Computed values

[r²SCAN+D3(BJ)-ATM+SOC] CsAg2I3 (Immm): directionally averaged hole effective mass (harmonic mean) = 0.635 mₑ
[PBEsol] CaK2Te2 (Ibam): directionally averaged hole effective mass (harmonic mean) = 1.415 mₑ, arithmetic mean of the Voigt and Reuss shear moduli = 5.30 GPa, Hill-averaged Young's modulus = 14.21 GPa, ν_H = 0.341, speed of sound (longitudinal, polycrystalline) = 2.721 km s⁻¹
[r²SCAN] Bi2ScAlO6 (R3) (remark: doubtful): directionally averaged hole effective mass (harmonic mean) = 2.499 mₑ
[MVS] ordered Cs0.5Rb0.5Li2P (Pmm2) (remark: doubtful): directionally averaged hole effective mass (harmonic mean) = 0.592 mₑ
[r²SCAN] ordered Ra2SrSe2.5S0.5 (C2/m) (remark: doubtful): directionally averaged hole effective mass (harmonic mean) = 0.538 mₑ
[r²SCAN] ordered Mg0.5Cd0.25Zn0.25Se (P-4m2): directionally averaged hole effective mass (harmonic mean) = 0.437 mₑ
[N12] GaNaFr2Cl6 (Fm-3m) (remark: doubtful): directionally averaged hole effective mass (harmonic mean) = 2.075 mₑ
[PBEsol] Ca4TeSF4 (C2/m) (remark: doubtful): directionally averaged hole effective mass (harmonic mean) = 0.615 mₑ